Calculations on monoclinic C$_{10}$H$_{8}$I$_{2}$N$_{2}$Pt (space group #15) (at 2 GPa) with rVV10 yield a calculated E$_{gap}$ of 1.31 eV.
With GW (G0W0 from r²SCAN), we obtain for rhombohedral TlGaF$_{6}$ (space group #148) a calculated E$_{gap}$ of 6.04 eV.
Calculations on orthorhombic Mg$_{2}$ZnAs$_{2}$ (space group #72) (uniaxial strain ε = +1.5% along [001]) with DFT (LDA) yield a calculated E$_{gap}$ of 0.00 eV.
Calculations on 2H-CuAlO2 (space group P63/mmc) with DFT-HSE06 yield a calculated E$_{gap}$ of 3.48 eV.
With DFT-HSE06, we obtain for cubic ReW$_{3}$O$_{12}$ (space group #229) a calculated E$_{gap}$ of 0.00 eV.
Calculations on Zr3GaC (space group Cmcm) with DFT-HSE06 yield a calculated E$_{gap}$ of 0.00 eV.
With HISS, we obtain for monoclinic ScBi$_{3}$Al$_{2}$O$_{9}$ (space group #12) a calculated E$_{gap}$ of 3.21 eV.
With HISS, we obtain for hexagonal PtNi$_{7}$ (space group #187) a calculated E$_{gap}$ of 0.00 eV.
Calculations on cubic Cs$_{2}$InBiBr$_{6}$ (space group #225) with r²SCAN0 yield a calculated E$_{gap}$ of 2.08 eV.
With DFT-HSE06, we obtain for Si2CN4 (space group Aea2) (-1% uniaxial strain along [010]) a calculated E$_{gap}$ of 5.76 eV.
Calculations on tetragonal Zr$_{4}$MoIr$_{3}$ (space group #139) with MVS yield a calculated E$_{gap}$ of 0.00 eV.
With WC, we obtain for tetragonal Hf$_{3}$Ga$_{2}$ (space group #127) (ε$_{biax}$ = +1% in the (001) plane) a calculated E$_{gap}$ of 0.00 eV.
With DFT-PBEsol, we obtain for tetragonal GeSnSTe (space group #119) a calculated E$_{gap}$ of 0.00 eV.
In experiments on unstrained Co3Si (phase not stated), the band gap is 0 eV (metallic, no gap). With PBEsol+DMFT, we obtain for hexagonal Co$_{3}$Si (space group #194) (uniaxial strain ε = +2% along [0001]) a calculated E$_{gap}$ of 0.00 eV.
Calculations on monoclinic Ge$_{6}$H$_{18}$F$_{2}$N$_{2}$Pd (space group #12) with r²SCANh yield a calculated E$_{gap}$ of 3.72 eV.
With DFT-HSE06, we obtain for tetragonal In$_{3}$B$_{2}$Sb$_{5}$ (space group #119) a calculated E$_{gap}$ of 0.00 eV.
With DFT-HSE06, we obtain for BaMn2PSb (space group I4mm) (on the lattice of BaMn2PAs) a calculated E$_{gap}$ of 0.00 eV.
With rev-vdW-DF2, we obtain for tetragonal SbOBr (space group #129) (fixed AmOBr cell) a calculated E$_{gap}$ of 1.25 eV.
With DFT-PBEsol, we obtain for CsKNaP (space group P-3m1) a calculated E$_{gap}$ of 0.47 eV.
With DFT-PBEsol, we obtain for tetragonal YCuC (space group #131) a calculated E$_{gap}$ of 0.00 eV.
Calculations on cubic KSbF$_{6}$ (space group #225) (uniaxial strain ε = +1% along [001]) with DFT (LDA) yield a calculated E$_{gap}$ of 5.77 eV.
Calculations on orthorhombic Cu$_{2}$CdSiTe$_{4}$ (space group #42) with DFT-r2SCAN yield a calculated E$_{gap}$ of 0.74 eV.
Calculations on CdH12TeO9 (space group R3) with GW (G0W0 from HSE06) yield a calculated E$_{gap}$ of 7.06 eV.
With HSE06+D3(BJ), we obtain for InAsS (space group C2/m) (on the lattice of InSbS) a calculated E$_{gap}$ of 1.13 eV.
Calculations on MnCo7 (space group Fm-3m) (at 9 GPa) with PBEsol+DMFT yield a calculated E$_{gap}$ of 0.00 eV.
With r²SCAN+SOC, we obtain for monoclinic Al$_{2}$W$_{2}$O$_{7}$ (space group #12) (at 5 GPa) a calculated E$_{gap}$ of 0.00 eV.
With DFT-HSE06, we obtain for hexagonal CsRbNiC$_{2}$ (space group #187) a calculated E$_{gap}$ of 1.54 eV.
Calculations on tetragonal MgCuZn$_{2}$Se$_{4}$ (space group #121) (uniaxial strain ε = +1% along [100]) with DFT-PBEsol yield a calculated E$_{gap}$ of 0.00 eV.
Calculations on β-Mg$_{2}$V$_{2}$O$_{7}$ with DFT-HSE06 yield a calculated E$_{gap}$ of 4.57 eV.
With DFT-HSE06, we obtain for Au3In2 (space group P-3m1) (+1.6% biaxial strain in the (10-10) plane) a calculated E$_{gap}$ of 0.00 eV.
Calculations on hexagonal CaMgOS (space group #186) with DFT-HSE06 yield a calculated E$_{gap}$ of 4.70 eV.
With DFT-PBEsol, we obtain for rhombohedral Al$_{7}$Sb$_{5}$As$_{2}$ (space group #160) (ε$_{biax}$ = +2% in the (0001) plane) a calculated E$_{gap}$ of 0.38 eV.